At the r2SCAN+rVV10 level, the reaction GeH4(g) → GeH3* + H* (dissociative adsorption) at the two atoms of one dimer (bare Si and bare Si) on otherwise H-terminated Si(001)-(2×1) (2.36 nm² cell) (remark: this method missed its lab check on barriers) shows a ΔE‡ (from the adsorbed state) of 0.31 eV, a transition-state energy relative to the separated reactants of -0.02 eV, an activation energy of the reverse reaction of 2.48 eV and an overall reaction barrier, maximum energy rise from any state to a subsequent state of 0.31 eV. According to HSE06-D3(BJ)//r2SCAN+rVV10, the reaction O-H* + AlMe2(OiPr) → O-AlMe2* + iPrOH (AlMe2(OiPr) = isopropoxodimethylaluminium) on Cu2O(100) model of the Cu native oxide, with 5.6 bridging OH sites per nm² (1.43 nm² cell) (remark: r2SCAN+rVV10 missed its lab check on barriers; includes a rearrangement of the surface) has a barrier height measured from the adsorbed state of 0.49 eV. According to HSE06-D3(BJ)//r2SCAN+rVV10, the reaction SiH2Cl2(g) → SiHCl2* + H* (dissociative adsorption; SiHCl2 goes to the Ge atom and H to the Si atom) at the two atoms of one dimer (bare Si and bare Ge) on unpassivated, adsorbate-free Si(001) surface, 2×1 (2.36 nm² cell) (remark: r2SCAN+rVV10 missed its lab check on barriers) has a ΔE‡ (from the adsorbed state) of 0.42 eV, a transition-state energy relative to the separated reactants of -0.23 eV, an activation energy of the reverse reaction of 1.94 eV and an overall reaction barrier, maximum energy rise from any state to a subsequent state of 0.42 eV. According to HSE06-D3(BJ)//r2SCAN+rVV10 with a ωB97M-V cluster correction, the etch step (*O)3Si(OCH3) + HF(g) → (*O)3SiF + CH3OH(g) (HF replacing OCH3) on (101)-oriented α-cristobalite SiO2 with 4.9 single surface silanol groups per square nanometer (1.63 nm² cell) (remark: r2SCAN+rVV10 missed its lab check on barriers) has a barrier height ΔE‡ above the adsorbed pre-reaction complex of 1.17 eV, a transition-state energy relative to the separated reactants of 0.48 eV and a ΔE‡_rev (adsorbed products → TS) of 1.35 eV. According to RPBE//r2SCAN+rVV10, the reaction N-H* + SiH3(NSi2H6) → N-SiH2(NSi2H6)* + H2 (first ligand exchange) on (0001) surface of β-Si3N4 covered by 6.0 NH2 and 6.0 NH per nm² (1.50 nm² cell) (remark: r2SCAN+rVV10 missed its lab check on barriers) has a ΔE‡ (from the adsorbed state) of 1.42 eV, a transition-state energy relative to the separated reactants of 1.80 eV and a ΔE‡_rev (adsorbed products) of 1.52 eV. According to RPBE//r2SCAN+rVV10, the etch step *Al + *OH + HCl(g) + H2O(g) → *Al-Cl + H2O(g) + H2O(g) (HCl turning OH into H2O, with H2O as the proton's relay) on hydroxylated (0001) surface of α-Al2O3 with a bridging OH density of 15.3 nm⁻² (1.37 nm² cell) (remark: not checked against measurements; a barrierless path may exist; a higher saddle may lie on the way; a lower path may exist; the saddle covers only a later part of the step; the saddle may be that of another motion) has a reaction barrier with respect to the path's starting point of 0.51 eV, a transition-state energy relative to the separated reactants of -0.07 eV and an Ea,overall (largest rise from any state to a later one, incl. desorption) of 0.93 eV. According to RPBE//r2SCAN+rVV10, the reaction SiH4(g) + H* → SiH3* + H2(g) (exchange with a surface group; the molecule's Si atom gives one of its own H atoms to the leaving group, and takes the surface's) at a surface In atom on H-passivated InN(0001) (H on three top atoms in four, 1.30 nm² cell) (remark: not checked against measurements; the saddle covers only part of the step) has a ΔE‡ (from the adsorbed state) of 1.01 eV, a transition-state energy relative to the separated reactants of 0.98 eV and a ΔE‡_rev (adsorbed products) of 1.07 eV. According to RPBE//r2SCAN+rVV10, the etch step H(g) → H (on its neighbour Ge), with none of the surface's bonds parted (the first reaction of H• near the Ge-Ge back bond of (*Ge)3GeCl) on Ge(111) covered by 1 ML Cl (one per top Ge atom) (1.25 nm² cell) (remark: r2SCAN+rVV10 missed its lab check on barriers; a lower path may exist; another bond may react more easily; semilocal DFT tends to lower or remove radicals' barriers; the saddle may be that of another motion) has a barrier height measured from the adsorbed state of 0.26 eV, a transition-state energy relative to the separated reactants of 0.33 eV, an activation energy of the reverse reaction of 0.50 eV and an overall activation energy, taken as the largest climb from any state to a later one of 0.33 eV.